Computed values

Cs2PuI4Cl2 (C2/m) by r2SCAN+U → magnitude of the I quadrupole coupling constant 327 MHz, highest-frequency I NQR line 96.1 MHz, EFG tensor eigenvalue Vzz for Cl 4.87 ×10²¹ V/m², quadrupole asymmetry parameter for chlorine 0.30, magnitude of the Cl quadrupole coupling constant 9.62 MHz, highest-frequency Cl NQR line 4.88 MHz
TaNb2Mn (No. 123) by r2SCAN → R at λ = 450 nm 54 %, R at λ = 550 nm 57 %, R at λ = 633 nm 62 %, R at λ = 650 nm 63 %
CdH2Cl2 (No. 12) by r2SCAN+rVV10 → cadmium 4d occupation number per atom 10, cadmium 4d band centre (filled states only, valence band top at zero) -6.26 eV, hydrogen 1s occupation number per atom 1.0, hydrogen 1s band centre (filled states only, valence band top at zero) -2.68 eV, chlorine 3p occupation number per atom 5.6, chlorine 3p band centre (filled states only, valence band top at zero) -1.24 eV
PtTiSe4 (No. 10) by r2SCAN+rVV10 → EFG tensor eigenvalue Vzz for Ti -1.44 ×10²¹ V/m², quadrupole asymmetry parameter for titanium 0.77, magnitude of the Ti quadrupole coupling constant 8.59 MHz, highest-frequency Ti NQR line 1.73 MHz
Ca2Al3Ge (No. 25) by r2SCAN → wavelength at the reflectance minimum 460 nm, reflectance at the local minimum of the reflection spectrum 40 %
WMoTe2Se2 (P-6m2) by r2SCAN+SOC → energy separation of the spin-split valence bands 450 meV, spin splitting of the conduction band 17 meV
Y2SnP (R-3m) by r2SCAN+rVV10 → wavelength at the reflectance minimum 540 nm, reflectance at the local minimum of the reflection spectrum 37 %
Rb2H2Cl3F (No. 42) by r2SCAN → rubidium 4p occupation number per atom 6.0, rubidium 4p band centre (filled states only, valence band top at zero) -8.75 eV, hydrogen 1s occupation number per atom 0.4, hydrogen 1s band centre (filled states only, valence band top at zero) -5.45 eV, chlorine 3p occupation number per atom 5.6, chlorine 3p band centre (filled states only, valence band top at zero) -1.05 eV
Ag2MgInTe4 (No. 82) by r2SCAN+rVV10 (remark: metallic, and in good metals electrons carry most of the heat) → Pugh's ratio B/G 6.10, P-wave velocity VP 3.11 km s⁻¹, transverse acoustic velocity 1.14 km s⁻¹, average elastic wave velocity vm 1.30 km s⁻¹, Debye characteristic temperature 121 K, minimum lattice thermal conductivity 0.29 W/(m K)
LuFe2B2 (No. 139) by r2SCAN → magnetic moment 0.66 μB per atom
potassium lutetium double phosphate (K3Lu(PO4)2) (No. 11) by r2SCAN → ΔHf -2.80 eV atom⁻¹
SrZn6Ga4 (No. 187) by r2SCAN → mean Bader basin volume V_Bader of Sr 19.1 Å3, mean Bader basin volume V_Bader of Zn 16.4 Å3, mean Bader basin volume V_Bader of Ga 19.1 Å3